Formula	Symmetry	System	Method	Remark	Result
(V_O + Cl) near the interface of amorphous Al₂O₃ with overlying orthorhombic Hf₀.₅Zr₀.₅O₂(100)	-	0.0 Å into the amorphous Al2O3 from interface 1	hybrid DFT (HSE06)	one site in one model; this method missed its lab check	Fermi energy, from the orthorhombic Hf₀.₅Zr₀.₅O₂ VBM, at which charge states +2 and +1 are equally stable 1.41 eV; Fermi energy, from the orthorhombic Hf₀.₅Zr₀.₅O₂ VBM, at which charge states +1 and -1 are equally stable 5.17 eV; Fermi energy, from the orthorhombic Hf₀.₅Zr₀.₅O₂ VBM, at which charge states -1 and -2 are equally stable 5.55 eV
Ni₂Al₃(101̄1)-Al surface carrying an atomic P adlayer	-	1.21 nm² cell	RPBE//rev-vdW-DF2	not checked against measurements	average formation energy per adsorbate with respect to PH₃ and H₂ gases, 10.8 adsorbates/nm² -0.46 eV; average formation energy per adsorbate with respect to PH₃ and H₂ gases, 12.4 adsorbates/nm² -0.33 eV; average formation energy per adsorbate with respect to PH₃ and H₂ gases, 13.2 adsorbates/nm² -0.28 eV
Ru(0001) (clean surface)	-	C atom (bonded to N and 3 C) of intact adsorbed Ta(NtBu)(NEt2)3, coverage 0.63 per nm²	r²SCAN on r²SCAN+rVV10 geometries	-	Q_Bader of C (ground state) 0.43 e; QTAIM charge of C in the presence of the core hole, including the hole's charge -0.63 e; increase in the adsorbate's Bader electron population with the core hole (an overestimate of the charge transfer) 0.63
rhombohedral bismuth triselenide	R3̄m	interstitial P	DD-RSH-CAM	a lower state may be missing; spin-orbit coupling matters here, and is left out; a charge may not be stable; this method missed its lab check	(+/-) level relative to the valence band maximum 0.66 eV; (+/-) level's depth below the conduction band minimum 0.09 eV
molybdenum(IV) sulfide	-	recoiling S atom, 2H polytype, bonded to 3 Mo, 150-atom cell at 0 K, at r2SCAN+rVV10's lattice, kicked along [-0.18 -0.82 1 0.12], 50° from pointing at a bonded neighbour, on a line that passes 0.8 Å from the Mo atom 3.9 Å ahead	r²SCAN molecular dynamics	not checked against measurements; from the kinematics of one head-on collision with a free atom	lowest Xe ion impact energy that can deliver the threshold recoil for any residual damage 37.6 eV; minimum incident electron energy to transfer the threshold displacement energy (any surviving defect) 273 keV
gaseous SeMe(OtBu)	-	name: (tert-butoxo)(methyl)selenium	ωB97M-V//ωB97X-D3(BJ)	-	O 2p character of the added electron's orbital in the geometry-optimised anion 56 %; Se 4p character of the added electron's orbital in the geometry-optimised anion 30 %; C 2p character of the added electron's orbital in the geometry-optimised anion 6 %; r.m.s. radius of the attached electron's orbital in the geometry-optimised anion 2.0 angstrom
2H-molybdenum(IV) selenide	-	Te-on-Se substitution, in the growth that favours it most, with chemical potentials relative to the elements of -0.35 eV for Te and -1.03 eV for Se	r²SCAN+rVV10 with HSE06 band edges	not checked against measurements	E_f(q = 0, EF = E_VBM) 0.10 eV; formation energy with the Fermi level at midgap 0.10 eV
MgO	Fm-3m	Ti on Mg's site next to interstitial H, charge 0, spin 1/2, about Cs symmetry, nucleus: Ti with 1 H at 1.62 Å and 6 O at 2.15 to 2.18 Å, part of the defect and with the most spin	DD-PBE0 on HSE06 geometries	not checked against measurements	quadrupole coupling constant eQV_zz/h for titanium-47 47.7 MHz
VAl3	I4/mmm	D022 structure, in tension along [100], other stresses relaxed	DFT (PBEsol)	the same calculation in r2SCAN missed its lab check; in r2SCAN an instability sets in before the peak	ideal tensile strength (first maximum of the true stress) 18.4 GPa
a-InZnO (In:Zn = 2:1)	-	O atom (bonded to 3 In and 1 Zn; to 4 In without the defect; 3.25 Å from the defect) at an O vacancy (charge 0; the missing O was bonded to 3 In; nearest metals In at 1.9 Å, In at 2.0 Å, In at 2.5 Å, Zn at 3.0 Å and Zn at 3.1 Å)	DFT (r2SCAN)	not checked against measurements; a learned potential made the glass; with the core hole its sign may differ	O 1s binding energy shift in the initial-state approximation, relative to the O mean in the pristine film -0.29 eV; O 1s binding energy shift in the initial-state approximation, relative to the same atom without the defect -0.21 eV
surface reaction MoO(acac)(ads) → Mo(acac)(ads) + O(ads) on Mo(110)	-	acac: acetylacetonate	optB88-vdW//rev-vdW-DF2	the same calculation in rev-vdW-DF2 missed its lab check	activation barrier relative to the adsorbed reactant 0.93 eV
gas-phase protolysis Pt(CH3)3Cp + HI → Pt(CH3)2CpI + CH4	-	-	transition-state theory with Eckart tunneling on PBE0-D3(BJ)//ωB97X-D3(BJ)	the same calculation in ωB97M-V missed its lab check on rates	decadic logarithm of the reaction rate constant in cm³ per molecule per second at 100 °C in the high-pressure limit -25.6; decadic logarithm of the reaction rate constant in cm³ per molecule per second at 200 °C in the high-pressure limit -23.2; decadic logarithm of the reaction rate constant in cm³ per molecule per second at 300 °C in the high-pressure limit -21.6; decadic logarithm of the reaction rate constant in cm³ per molecule per second at 400 °C in the high-pressure limit -20.5
amorphous SnO2	-	one Kr atom, at one cell's lowest site, centred 2.69 Å from the nearest atom of the undisturbed glass, closest contact Kr to O 2.83 Å	r²SCAN+rVV10	not checked against measurements; a learned potential made the glass	incorporation energy E_inc (free-gas reference, negative means bound) 0.30 eV; zero-point energy correction to the solution energy 0.02 eV
monoclinic ZrO2	P21/c	Ti on Zr's site next to a vacancy of O, charge -1, spin 1/2, on the O site with 3 Zr at a mean 2.09 Å, about C1 symmetry, nucleus: O with 3 Zr at 2.11 to 2.22 Å and 1 Ti at 2.22 Å, 2.22 Å from the atom with the most spin	r²SCAN on HSE06 geometries	in a test radical the isotropic part was over 25% off the all-electron value	¹⁷O hyperfine coupling (Axx + Ayy + Azz)/3 -2.91 MHz; anisotropic ¹⁷O hyperfine coupling constant b (A∥ = a + 2b) -2.33 MHz
a-GaZnO (Ga:Zn = 1:5)	-	Zn atom (bonded to 4 O; 3.73 Å from the defect) at an O vacancy holding two H (charge 0; as two H on metals; the missing O was bonded to 4 Zn; nearest metals Zn at 1.6 Å, Zn at 2.1 Å, Zn at 2.1 Å, Zn at 2.7 Å and Zn at 3.5 Å)	HSE06 on r²SCAN geometries	such values missed their lab check; a learned potential made the glass; includes a lasting rearrangement of the glass; the sign means little, as η is near 1	⁶⁷Zn C_Q -25.1 MHz
unmodified nickel (111)	-	ordered monolayer of the carboxylic acid C3H6O2 (R-COOH → RCOO* + ½ H2, R = ethyl), 4.81 molecules per nm², 1 per cell	r²SCAN+rVV10 on rev-vdW-DF2 geometries	not checked against measurements; uncertain by about 0.2 μB	spin moment of the ferromagnetic slab after coating minus that before 0.0 μB per molecule
amorphous In-Ga-Zn-O (In:Ga:Zn = 1:3:2)	-	In atom (bonded to 6 O at 2.05 to 2.48 Å), defect-free, quenched sample 8	LAK on r²SCAN geometries	such values missed their lab check, which had only other elements; a learned potential made the glass	¹¹⁵In quadrupole coupling C_Q (eQV_zz/h) 257 MHz
a-Si₃N₄ with NH₂ and NH surface densities of 4.3 and 4.3 nm⁻²	-	band of the Si-N stretch of NH2 bonded to Si (the lower in wavenumber of 2 such; 2 modes per cell) at the reacting site after the step N-H* + SiMe3(NMe2) → N-SiMe3* + HNMe2, 1.2 nm² cell	r²SCAN+rVV10	one small patch, and a learned potential made the glass; the product may have lower forms	average bond length for the stretching mode 1.738 angstrom; longitudinal interatomic force constant (Cartesian IFC) of the bond 18.9 eV/Å²
amorphous In-Ga-Zn-O (In:Ga:Zn = 3:1:1)	-	O atom (bonded to 2 In, 1 Ga and 1 Zn; 2.62 Å from the defect) at an O vacancy (charge +2; the missing O was bonded to 2 In and 2 Zn; nearest metals Zn at 2.2 Å, In at 2.5 Å, Zn at 2.6 Å, In at 2.7 Å and Zn at 3.6 Å)	LAK on r²SCAN geometries	such values missed their lab check; a learned potential made the glass	¹⁷O quadrupole coupling constant (C_Q) 3.69 MHz
amorphous hydrogenated silicon carbide (a-SiC:H) containing 42 at.% hydrogen (Si₄₀C₄₄H₆₀ model)	-	reaction Si-C + HCl → Si-Cl + H-C of one molecule with one Si-C bond, at one 1.88 Å bond picked as typical, with the attacked Si bonded to 4 C, and the leaving C to 2 H and 2 Si at angles of 107°, 108° and 111° to the bond	r²SCAN+rVV10	not checked against measurements; the glass is a bond-switching model	insertion energy of the intact molecule from the gas phase to a site beside the bond in the empty glass -0.33 eV
MgZnSe2	P-4m2	interstitial Pt, an ordered alloy, with the pure elements as reservoirs	rev-vdW-DF2 with HSE06 band edges	a lower state may be missing; not checked against measurements	formation energy with the Fermi level at midgap 1.85 eV; energetically most favorable charge state, Fermi level halfway between VBM and CBM 0.00 e
gas-phase oxidative addition NbCp(CO)3 + SiH2Cl2 → NbH(SiHCl2)Cp(CO)3	-	-	r²SCAN-D4//ωB97X-D3(BJ)	the same calculation in ωB97M-V missed its lab check on transition metals' reaction enthalpies	ΔH_rxn at 298 K -118.1 kJ mol⁻¹
amorphous In-Ga oxide (In:Ga = 1:1)	-	O atom (bonded to 1 In and 2 Ga at 1.85 to 2.14 Å), defect-free, quenched sample 5	LAK on r²SCAN geometries	such values missed their lab check; a learned potential made the glass	¹⁷O quadrupole coupling constant (C_Q) -5.43 MHz
Ge(111) covered by 1 ML F (one per top Ge atom)	-	etch step (*Ge)3GeF + Cl2(g) → (*Ge)2GeClF + *GeCl (Cl2 breaking the Ge-Ge back bond), 1.25 nm² cell	rev-vdW-DF2//r²SCAN+rVV10	not checked against measurements	reaction energy ΔE = E(product) − E(separated reactants), most favorable site found -0.44 eV